Simulation summary

gaseous IrMeF3, name: trifluoro(methyl)iridium; binary-encounter-Bethe (BEB) theory on G0W0 levels//ωB97X-D3(BJ) (remark: not checked against measurements; a ground state's spin is unsure); total electron-impact ionization cross section at 100 eV 11.8 Å²; total electron-impact ionization cross section at 200 eV 10.4 Å²; total electron-impact ionization cross section at 500 eV 6.60 Å²; total electron-impact ionization cross section at 1000 eV 4.14 Å²
free-standing TiO$_{2}$(110) thin film (rutile, P42/mnm, 6 cation layers), p(2×1), clean surfaces, 2 substitutional Sm at Ti sites with 1 O vacancy per 38 Å² cell, dopants in the middle of the film; r2SCAN+rVV10 (remark: not checked against measurements); mean effective coordination number of Sm 7.0; mean bond length of Sm 2.388 Å; mean Bader charge of Sm 2.17 e; shortest distance from Sm to Sm 3.72 Å; shortest distance from Sm to O vacancy 3.22 Å; mean change in the bond vectors far from the dopants 0.04 Å
reaction Rh(C2H4)2(Cp)* + O* → Rh(C2H4)2* + cyclo[CH(O)CHCHCHCH]* on Rh(111) precovered with 10.2 O per nm², 1.57 nm² surface supercell; optB88-vdW//rev-vdW-DF2 (remark: the same calculation in rev-vdW-DF2 missed its lab check on clean surfaces' barriers; only an estimate, as no saddle converged; it binds differently on the clean surface; the clean surface's cell may differ in width; the clean surface's value is doubtful); energy of the transition state less that on the clean surface, both relative to the gas 1.57 eV
a Ga dangling bond (backed by three N) near the interface of SiO2 on the polar faces of Al0.25Ga0.75N, 0.6 Å into the Al0.25Ga0.75N from interface 1, the metal face, (0001), of Al0.25Ga0.75N against SiO2, total charge 0, reaction: among the atoms of Ga• + H2S, a step that breaks Ga-O and S-H and forms Al-S, Ga-O and O-H; RPBE (remark: one path at one site in one model; not checked against measurements); reaction energy (final less initial state) -0.33 eV
In-Zn-O in the amorphous phase (In:Zn at. ratio 1:5), O atom (bonded to 3 Zn; to 1 In and 3 Zn without the defect; 1.64 Å from the defect) at interstitial H (charge -1; as a hydroxyl; nearest metals Zn at 2.3 Å, Zn at 2.3 Å, Zn at 2.5 Å, Zn at 2.5 Å and In at 2.6 Å); LAK on r2SCAN geometries (remark: such values missed their lab check; a learned potential made the glass; it may ionize in a larger cell; metals trap two of the electrons, and in HSE06 such forms are almost never as stable as charge +1; the sign means little, as η is near 1); quadrupole coupling C_Q of ¹⁷O -3.05 MHz
amorphous In-Ga-Zn oxide (In:Ga:Zn = 1:1:2), O atom (neighbours Ga at 1.86 Å (which has 4 O), Zn at 1.95 Å (4 O), Zn at 1.97 Å (4 O), Zn at 2.00 Å (4 O)), defect-free, quenched sample 7, 1 eV broadening, energy scale calibrated to ZnO's measured peak; r2SCAN with half a core hole (remark: such values missed their lab check; a learned potential made the glass); onset of the O K-edge absorption (where the cross-section reaches 0.25 Mb) 533.07 eV; centroid of the O K-edge absorption (over 528 to 548 eV) 539.61 eV; peak energy of the O K-edge absorption (1st of 3 peaks) 535.9 eV; peak energy of the O K-edge absorption (2nd of 3 peaks) 538.1 eV; peak energy of the O K-edge absorption (3rd of 3 peaks) 543.9 eV
diffusion of the Ta vacancy in bulk WC-type TaN; RPBE (remark: not checked against measurements); migration barrier 1.71 eV
near-interface Ge dangling bond with two Si and one Ge back-bonds at SiO$_{2}$ on strain-relaxed Si$_{0.75}$Ge$_{0.25}$(001), 1.4 Å into the Si0.75Ge0.25 from interface 1, total charge +1, reaction: Ge-H + H in a bond of the channel → bare Ge + H2; r2SCAN (remark: one path at one site in one model; the reactants have a lower arrangement; only H's modes are counted; the same calculation in HSE06 missed its lab check); zero-point correction to the forward barrier (with hydrogen) -0.097 eV; zero-point correction to the forward barrier (with deuterium) -0.069 eV; zero-point correction to the reverse barrier (with hydrogen) -0.054 eV; zero-point correction to the reverse barrier (with deuterium) -0.038 eV; zero-point correction to the reaction energy (with hydrogen) -0.044 eV; zero-point correction to the reaction energy (with deuterium) -0.031 eV
Si vacancy with added H near the interface of SiO2 on Si(001) (model 2), 2.7 Å deep in Si, measured from interface 1; r2SCAN (remark: one site in one model; this method missed its lab check); Si-H bond length (charge state -1) 1.502 Å; harmonic Si-H stretch wavenumber (charge state -1) 2082 cm-1; anharmonic Si-H stretch wavenumber (charge state -1) 1991 cm-1; harmonic Si-D stretch wavenumber (charge state -1) 1498 cm-1; anharmonic Si-D stretch wavenumber (charge state -1) 1451 cm-1
hafnium oxide (HfO$_{2}$) [Pca2$_{1}$], carbon substituting for oxygen, 4-coordinate O site, mean O–Hf bond length 2.18 Å, spin-only moments 1 μB (charge -1) and 0 μB (charge -2); HSE06; transition level above valence band (-1/-2) 3.10 eV; transition level below conduction band (-1/-2) 2.99 eV
scandium trialuminide (Al$_{3}$Sc) [Pm-3m], L12 structure, shear along [11-2] on (111) at a constant pressure of 4 GPa, other stresses relaxed, stress and strain taken relative to the hydrostatic state; r2SCAN (remark: not checked against measurements); ideal shear strength (first peak of the true stress) 8.21 GPa; engineering shear strain at the peak stress 19.8 %
amorphous Ga-Zn oxide (Ga:Zn = 1:2), O atom (of a hydroxyl; neighbours Ga at 1.87 Å (which has 4 O), Zn at 2.08 Å (4 O), Zn at 2.20 Å (4 O); H at 0.974 Å; 0.97 Å from the defect) at interstitial H (charge +1; as a hydroxyl; nearest metals Zn at 2.5 Å, Ga at 2.5 Å, Zn at 2.6 Å, Zn at 2.9 Å and Zn at 3.1 Å); LAK on r2SCAN geometries (remark: such values missed their lab check; a learned potential made the glass); quadrupole coupling C_Q of ¹⁷O -6.59 MHz; field-gradient asymmetry η 0.32
C$_{2}$H$_{5}$* → C$_{2}$H$_{4}$* + H* on the Al-terminated NiAl(100) surface; harmonic transition-state theory on RPBE//rev-vdW-DF2; log10 of the forward rate constant in s⁻¹ (200 °C) 1.1; log10 of the forward rate constant in s⁻¹ (300 °C) 3.0; log10 of the forward rate constant in s⁻¹ (400 °C) 4.3; log10 of the backward rate constant in s⁻¹ (300 °C, per site at unit coverages) 0.3
surface step CH$_{3}$NCH* + O* → CH$_{3}$NC* + OH* on the (111) face of nickel; harmonic transition-state theory on optB88-vdW//rev-vdW-DF2 (remark: the same calculation in rev-vdW-DF2 missed its lab check on barriers); log10 of the forward rate constant in s⁻¹ (200 °C, per site at unit coverages) 0.9; log10 of the forward rate constant in s⁻¹ (300 °C, per site at unit coverages) 3.3; log10 of the forward rate constant in s⁻¹ (400 °C, per site at unit coverages) 4.9; log10 of the backward rate constant in s⁻¹ (300 °C, per site at unit coverages) 1.0
anatase TiO$_{2}$(101), bare, reaction SiH2Cl2 → SiH2Cl* + Cl* (dissociative adsorption), 1.16 nm² surface cell; r2SCAN+rVV10 (remark: not checked against measurements; other bonds change too); reaction energy (from the separated reactants to the product) -1.41 eV
ordered Hf$_{0.5}$Zr$_{0.5}$O$_{2}$ [Pc], tantalum substituting for hafnium paired with gallium substituting for hafnium, polar orthorhombic phase, Hf and Zr in alternate (001) planes, charge +1, spin 1/2, about C1 symmetry, nucleus: Ga with 6 O at 1.97 to 2.05 Å, part of the defect, 2.02 Å from the atom with the most spin; HSE06 (remark: a lower, rearranged state exists); quadrupole coupling eQVzz/h of ⁶⁹Ga 13.2 MHz; field-gradient asymmetry η 0.55; net spin on the atom (in its Voronoi cell) -0.009 electrons; net s spin on the atom (in its PAW sphere) -0.005 electrons; net p spin on the atom (in its PAW sphere) -0.007 electrons
V_O in a-Sn-Zn-O (Sn:Zn = 2:1), mean over sites, Fermi level at the conduction band minimum, against ½O$_{2}$; HSE06 (remark: a learned potential made the glass; not checked against measurements); formation energy (charge +2) 2.38 eV
γ-InSe (R3m) with 6.25 % of the Se atoms substituted by As, i.e. 1.1×10²¹ As per cm³, bulk layered crystal, periodic neutral dopants, site beside 3 In (lower half of its layer, along z), undoped r2SCAN+rVV10 lattice, site symmetry 3m, no SOC; r2SCAN on r2SCAN+rVV10 geometries (remark: not checked against measurements; another form is close in energy, and other methods may prefer it); dopant scattering potential for holes (rms matrix element times cell volume, between states 0.37 Å⁻¹ apart and 0.61 eV from the band edge) 190 eV Å³
gas-phase ligand exchange Cu(P(CH3)3)(acac) + Si2H6 → CuH(P(CH3)3) + CH3C(O)CHC(CH3)OSiH2SiH3, acac: acetylacetonate; ωB97X-D3(BJ); Cu-H distance (new bond in the first product) 1.54 Å; Cu-H Mayer bond order (new bond in the first product) 0.95; Hirshfeld charge on the Cu in the first product 0.06 e; Si-O distance (new bond in the second product) 1.70 Å; Si-O Mayer bond order (new bond in the second product) 1.09; Hirshfeld charge on the Si at the reaction site in the second product 0.28 e
sinoite (disilicon dinitride oxide), fluorine substituting for oxygen, total spin moment of 1 μB in the 0 charge state and 0 μB in the -1 charge state, with a metastable structure in the 0 charge state; r2SCAN (remark: one charge is never the lowest (negative U); it has rearranged away from the named sites; one vibration describes it poorly; such values missed their lab check); Huang Rhys factor (charge 0, from the geometry of charge -1) 76; effective phonon energy (charge 0, along the 0/-1 configuration coordinate) 21 meV; Huang Rhys factor (charge -1, from the geometry of charge 0) 77; effective phonon energy (charge -1, along the 0/-1 configuration coordinate) 40 meV
Al3Zr [Pm-3m], interstitial O next to a vacancy of Al; LAK + defect scattering theory (remark: not checked against measurements; probably only metastable against splitting into two defects); residual resistivity in the dilute limit 15.2 μΩ cm per at.%
Zn substituted at the Ru position in non-crystalline Ru$_{50}$Ti$_{50}$, average over sites; PBEsol on r2SCAN geometries (remark: not checked against measurements; a learned potential made the glass); substitution energy (against bulk Zn and bulk Ru) 0.14 eV
interstitial W in a-SiOₓ with stoichiometry parameter x = 1.5, net charge +3, Fermi energy at midgap, cell average over ground-state sites; HSE06 on r2SCAN geometries (remark: not checked against measurements; the glass is a bond-switching model; the glass settled further in some cells; charge or spin leaves the guest in some cells); solution energy (against a free W atom) 2.08 eV
the gas-phase dissociation NbCl4(OSiMe3) → NbCl4 + OSiMe3; ωB97M-V//ωB97X-D3(BJ) (remark: not checked against measurements); bond dissociation energy at 0 K 3.96 eV
a single In adatom on bare NiSi(010), in the setting Pnma, whose b is the shortest axis; r2SCAN+rVV10 (remark: probably depends on the cell's size; the thin slab distorts; the surface is metastable, as it has a lower form); distance to the nearest Si atom (at the easiest hop's saddle) 2.64 Å; height above the clean surface's outermost atom (at the easiest hop's saddle) 1.80 Å; Bader charge (at the easiest hop's saddle) 0.37 e; magnitude of its Hirshfeld spin moment (at the easiest hop's saddle) 0.00 μB
gas-phase reaction W(CO)5(NH3) → W(CO)5 + NH3; ωB97M-V//PBE0-D3(BJ) (remark: this method missed its lab check); Gibbs energy of reaction at 700 K and 1 bar 38 kJ/mol
α-cristobalite SiO$_{2}$(101) surface with 4.9 single silanol groups per nm², O atom (in C4FeO4; bonded to C; O-C 1.15 Å; one of 2 alike) of the adsorbed product of the step Fe(CO)5 → Fe(CO)4* + CO, surface coverage 0.61 nm⁻²; r2SCAN on r2SCAN+rVV10 geometries (remark: the product may have lower forms; less sure, as electrons probably drifted into a level that the hole pulls down); Bader charge of O (with the core hole, counting its charge) -0.67 e; adsorbate's gain of Bader electrons with the core hole (which overstates the charge transfer) 0.09
wurtzite ZnO [P63mc], Ag on Zn's site next to Na on Zn's site, charge 0, spin 1, about Cs symmetry, nucleus: Zn with 4 O at 1.95 to 1.96 Å, 3.35 Å from the atom with the most spin, mean of 2 alike; HSE06 (remark: the isotropic part lacks core polarization); principal ⁶⁷Zn hyperfine value (smallest in size) -4.61 MHz; principal ⁶⁷Zn hyperfine value (middle in size) -5.30 MHz; principal ⁶⁷Zn hyperfine value (largest in size) -6.92 MHz
F/Ge(100)-(2×1) with F-Ge-Ge-F dimers, etch step Br2(g) → Br (on a further Ge and a further Ge) + Br (on the site's own Ge), with the surface's Ge-Ge parted, and Ge-F formed (the first reaction of Br2 near the Ge-Ge back bond of (*Ge)2GeF2; once the site has reacted with 1 F2), 1.28 nm² supercell; HSE06-D3(BJ)//r2SCAN+rVV10 (remark: not checked against measurements); adsorption energy before reaction (negative if bound) -0.29 eV; reaction energy (from the separated reactants to the product) -1.35 eV
aqueous-phase attack of the HF$_{2}$⁻ ion that cleaves the Si–N bond of Si(OH)$_{3}$-NHSiH$_{3}$ (a cluster representing silicon nitride), 1 additional explicit water molecule(s), etchant 1 mol/L, associative pathway; ωB97M-V/SMD//B3LYP-D4 (remark: this method missed its lab check; a lower path may exist; with so few waters the barrier may be far off; ωB97M-V's Si-N barriers are far below those from measured etch rates); gas-phase electronic part of the Gibbs energy barrier at 25 °C -36.6 kJ/mol; continuum solvation part of the Gibbs energy barrier at 25 °C 33.5 kJ/mol; zero-point part of the Gibbs energy barrier at 25 °C 7.8 kJ/mol; thermal enthalpy part of the Gibbs energy barrier at 25 °C -6.1 kJ/mol; entropic (-TΔS) part of the Gibbs energy barrier at 25 °C 63.5 kJ/mol
the aqueous equilibrium [TaO(C6H4O2)(OH)2(H2O)]⁻ + C6H6O2 ⇌ [Ta(C6H4O2)2(OH)2]⁻ + 2 H2O, ligand, in any protonation state: catecholate; PBE0-D3(BJ)/SMD//B3LYP-D4 with 12 explicit outer waters (remark: not checked against measurements, and ωB97M-V/SMD's mean absolute error on binding constants is 2.5 log units); log10 of the equilibrium constant at 25 °C 8.0
amorphous Y$_{2}$Si$_{2}$O$_{7}$ network, one He atom, at one cell's bottleneck, in a ring of 3 Y, 1 Si and 4 O atoms, centred 1.77 Å from the nearest atom of the undisturbed glass, closest contact He to O 2.12 Å; PBE0-D3(BJ) on r2SCAN+rVV10 geometries (remark: not checked against measurements; a learned potential made the glass; bonds of the glass change); barrier to permeation (highest point of the easiest path through the glass, relative to the free gas) 0.89 eV; barrier to diffusion (highest point of the easiest path through the glass, relative to the lowest site) 0.86 eV